DFT results

Formula & Space group & Functional & ⟨d⟩ from the P site to its 6 NNs [Å] \\
\hline
Nb2TaP3 & P2/m, No. 10 & r²SCAN & 2.543 \\
SbNb2PO10 & Pm, No. 6 & r²SCAN & 1.892 \\